1. otherwise H-covered Si(001)-2×1, band of the Ge-N stretch of NH2 bonded to Ge (mixed with the wag of NH2 bonded to Ge; the lower in wavenumber of 2 such; one mode per cell) at the reacting site after the step NH3(g) → NH2* + H* (at the two atoms of one dimer (bare Ge and bare Ge)), 2.4 nm² cell: GGA-PBEsol (remark: the product may have lower forms) harmonic wavenumber 506 cm⁻¹
2. OH-terminated amorphous SiO₂ (4.1 OH nm⁻²), band of the bend of CH bonded to two C (the 4th highest in wavenumber of 6 such; 2 modes per cell) at the reacting site after the step O-H* + SiPh(OMe)3 → O-SiPh(OMe)2* + MeOH, 1.5 nm² cell: rev-vdW-DF2 (remark: such values missed their lab check in r2SCAN+rVV10; one small patch, and a learned potential made the glass; the product may have lower forms) intensity-weighted mean harmonic frequency 991 cm⁻¹